First-principles data

compound; system; method; remark; average length of the stretching bonds [Å]
OH-terminated α-cristobalite SiO₂(101) with 4.9 single Si-OH groups per nm²; band of the Si-O stretch of OH bonded to Hf and Si (one mode per cell) at the reacting site after the step O-H* + Hf(OEt)4 → O-Hf(OEt)3* + EtOH, 1.6 nm² supercell; rev-vdW-DF2; the product may have lower forms; 1.661